Computed values

compound  symmetry  functional  result
Tl2LaAgTe3  Cmcm, orthorhombic  r²SCAN  cell volume per atom 38.5 A^3/atom
Ba2Sr2LaAl3Ta2O15  R-3m  r²SCAN  compression modulus 186 GPa
SrRh2Sb2(101) surface  P4/nmm, tetragonal  r²SCAN  surface energy per unit area 0.87 J/m²
CdZn5Se3S3  P1, triclinic  a photodiode's simulation (drift-diffusion, with HSE06's gap and AMSET on r2SCAN's bands)  saturation current density J_sat 7441.3 A/cm²; quantum efficiency under 405 nm illumination 94 %